formula; space group; case; functional; density of states within about 0.2 eV of the Fermi energy [states/eV per atom]
tetragonal TaZnAg; P4/nmm, No. 129; -; hybrid DFT (HSE06); 0.422
HfZr3Ge2N2; P3m1; on the lattice of HfZr3Sn2N2; HISS; 0.336